1. Ta3N5 in Cmcm, interstitial Pt: HSE06 distance from the Pt atom to its nearest neighbour, N (charge +4) 2.05 Å, distance from the Pt atom to its nearest neighbour, N (charge +2) 2.10 Å, distance from the Pt atom to its nearest neighbour, N (charge 0) 2.09 Å
2. Al7BN8 in Cm, Pt replacing B, an ordered alloy: HSE06 distance from the Pt atom to its nearest neighbour, N (charge -1) 2.09 Å, displacement of the Pt atom from the lattice site (charge -1) 0.39 Å, distance from the Pt atom to its nearest neighbour, N (charge -2) 2.17 Å, displacement of the Pt atom from the lattice site (charge -2) 0.40 Å, distance from the Pt atom to its nearest neighbour, N (charge -3) 2.15 Å, displacement of the Pt atom from the lattice site (charge -3) 0.57 Å
3. BN in F-43m, interstitial Pt: HSE06 (remark: this charge state isn't settled) distance from the Pt atom to its nearest neighbour, N (charge +3) 1.85 Å